Computed values

[PBE+U] ZnV2P4O14 (P-1): net magnetization = 0.19 μB per atom
[PBE] CuMnS2 (R-3m), on the lattice of CuMnSe2: net magnetization = 1.00 μB per atom
[PBE] Ca2FeMoAs4 (P-4m2), at 6 GPa: net magnetization = 0.29 μB per atom
[AM05] Co4InTl (P-6m2), at 4 GPa: net magnetization = 0.63 μB per atom
[PBE] InVTe2Se2 (P-6m2): net magnetization = 0.20 μB per atom
[PBE+U] MnVFeO4 (C2/c): net magnetization = 0.29 μB per atom
[PBEsol] Hf2MoTiO8 (Pm) (remark: not the ground state): net magnetization = 0.17 μB per atom
[vdW-DF-cx] TlNaNiF4 (I4mm): net magnetization = 0.29 μB per atom
[PBE+D3(BJ)] VSe2 (P-3m1) (remark: not the ground state; doubtful): net magnetization = 0.17 μB per atom
[r²SCAN] Na3FeO3 (P21/c): net magnetization = 0.00 μB per atom
[PBE] NiClI, 2D sheet: net magnetization = 0.66 μB per atom
[PBEsol] PdNi (R-3m), +1% biaxial strain in the (0001) plane: net magnetization = 0.54 μB per atom